Simulation summary

cadmium aluminum fluoride (CdAlF5) (Immm) | DFT-LDA | theoretical minimum direct band gap 4.878 eV
rubidium sodium lithium phosphide (RbNa2Li3P2) (R-3m) | hybrid DFT (HSE06) | theoretical minimum direct band gap 1.906 eV | orientationally averaged effective hole mass (harmonic average) 0.842 mₑ
Mg2 N4 Si1 Sn1 (I-42m), P = 1.5 GPa | hybrid DFT (HSE06) | theoretical minimum direct band gap 3.329 eV | orientationally averaged effective hole mass (harmonic average) 1.316 mₑ
C12H12P2S2 (P-1), P = 3 GPa | HSE06+D3 | theoretical minimum direct band gap 2.690 eV | orientationally averaged effective hole mass (harmonic average) 1.285 mₑ